{"formula": "DyCo2BC", "sg": "I4mm", "xc": "SevenNet-l3i5 (machine-learned potential)", "formation energy per atom [eV atom⁻¹]": -0.44}
{"formula": "CaRhGeN", "sg": "P4/nmm", "xc": "PBEsol", "mean density of states in a window of roughly ±0.4 eV centred on EF [states/eV per atom]": 0.246}
{"formula": "B19 TiAu martensite", "xc": "LDA", "mean density of states in a window of roughly ±0.4 eV centred on EF [states/eV per atom]": 1.224, "near-EF spin polarization [%]": 4.13}
{"formula": "CoTeS", "sg": "Pmn21", "xc": "r2SCAN", "ρ [g/cc]": 6.628, "average nearest-neighbor distance [angstrom]": 2.425, "a [angstrom]": 3.724, "b [angstrom]": 4.923, "unit-cell edge length c [angstrom]": 5.975, "average distance d_avg from Te to the 4 nearest atoms [angstrom]": 2.539}
{"formula": "Zr6Si2BC", "sg": "C2/m", "case": "m/n superlattice, m = 1, n = 1", "xc": "PBEsol", "formation energy per atom [eV atom⁻¹]": -0.77}
{"formula": "Rb2MnBr4", "sg": "I4/mmm", "xc": "LDA", "remark": "not the ground state", "maximum site-projected spin moment [μ_B]": 4.257, "MAE (positive for easy axis) [meV per atom]": -0.023, "magnetocrystalline anisotropy constant K (K > 0 for an easy axis) [MJ/m³]": -0.111, "M_orb for the most magnetic atomic species [μ_B]": 0.013}
{"formula": "chalcopyrite cadmium silicon diarsenide", "xc": "HSE06", "volume [Å³/atom]": 23.9}
{"formula": "Pt5Ru", "sg": "Cmmm", "xc": "SevenNet-0 (machine-learned potential)", "formation energy per atom [eV atom⁻¹]": 0.03}
{"formula": "RbKO2", "sg": "C2/m", "case": "2 + 2 superlattice", "xc": "WC", "volume [Å³/atom]": 19.7}
{"formula": "MoWCoNi", "sg": "P4/nmm", "case": "m/n superlattice, m = 1, n = 1", "xc": "HSE06", "mean density of states in a window of roughly ±0.4 eV centred on EF [states/eV per atom]": 0.485, "near-EF spin polarization [%]": 22.71, "maximum site-projected spin moment [μ_B]": 1.682}
{"formula": "Hf2Sc4CuAu", "sg": "Pmmm", "case": "m/n superlattice, m = 1, n = 1", "xc": "r2SCAN", "mean density of states in a window of roughly ±0.4 eV centred on EF [states/eV per atom]": 1.073}
{"formula": "BaCa2Zn2CdIn", "sg": "R3m", "case": "m/n superlattice, m = 1, n = 1", "xc": "HSE06", "calculated energy gap [eV]": 0.00}
{"formula": "MnCr", "sg": "P4/nmm", "case": "m/n superlattice, m = 4, n = 4", "xc": "r2SCAN", "ρ [g/cc]": 8.140, "average nearest-neighbor distance [angstrom]": 2.348, "a [angstrom]": 2.802, "unit-cell edge length c [angstrom]": 11.11, "average distance d_avg from Cr to the 8 nearest atoms [angstrom]": 2.426, "average distance d_avg from Mn to the 8 nearest atoms [angstrom]": 2.419}
{"formula": "vanadium(IV) sulfide", "sg": "P-3m1", "xc": "rev-vdW-DF2", "mean density of states in a window of roughly ±0.4 eV centred on EF [states/eV per atom]": 0.617}
{"formula": "KAuAl2O4", "sg": "P-3m1", "case": "m/n superlattice, m = 2, n = 2", "xc": "HLE17", "directionally averaged hole effective mass (harmonic mean) [m_e]": 4.357}
{"formula": "CsKRuI6", "sg": "F-43m", "case": "m/n superlattice, m = 1, n = 1", "xc": "r²SCAN-L", "mean density of states in a window of roughly ±0.4 eV centred on EF [states/eV per atom]": 0.700, "near-EF spin polarization [%]": -59.73, "maximum site-projected spin moment [μ_B]": 1.321}